Calculations on PbH4O2BrCl (Cm) with PBEsol yield a mean distance from the Pb site to its 2 nearest neighbours of 2.515 Å.